Computed values

Pb₉Te₁₀ (lead telluride) (space group R-3m), (0001) slab
functional: r²SCAN
γ_surf: 0.12 J m⁻²

La₂PtGe (lanthanum platinum germanide) (space group R-3m), (10-14) slab
functional: r²SCAN
γ_surf: 0.64 J m⁻²

PdS2 (space group Pnnm), (101) surface
functional: r²SCAN
γ_surf: 0.24 J m⁻²

alpha-KHF2 (space group I4/mcm), (100) surface
functional: r2SCAN+rVV10
γ_surf: 0.37 J m⁻²

NbRh₃ intermetallic (space group I4/mmm), (112) slab
functional: GGA-PBE
γ_surf: 2.03 J m⁻²

LiPd2Bi (space group Fm-3m), (311) surface
functional: r²SCAN
remark: perhaps lowered by a distortion
γ_surf: 0.79 J m⁻²

face-centered cubic silver, (111) slab
functional: r²SCAN
γ_surf: 0.91 J m⁻²
measured: Ag (Fm-3m): mean surface energy 1.14 J/m²

Ta₂Os intermetallic (space group I4/mmm), (103) slab
functional: r²SCAN
γ_surf: 2.62 J m⁻²

CsRh2B2 (space group I4/mmm), (001) surface, another cut
functional: r2SCAN+rVV10
γ_surf: 0.80 J m⁻²

LaAu₂ intermetallic (space group Imma), (121) slab
functional: r2SCAN+rVV10
γ_surf: 1.05 J m⁻²

eta-Hf₃N₂, (01-15) slab
functional: r²SCAN
γ_surf: 1.81 J m⁻²

NiPtGe (space group Pnma), (112) surface, no spin
functional: r²SCAN
γ_surf: 1.39 J m⁻²